At the optB88-vdW level, ordered Ba0.125Sr0.875Sn2 (#6) (remark: doubtful: it includes the strain energy of another functional's geometry) shows a ΔHf of -0.45 eV/atom.
At the AM05 level, PdMoTiHf (#216) shows a ΔHf of -0.39 eV/atom.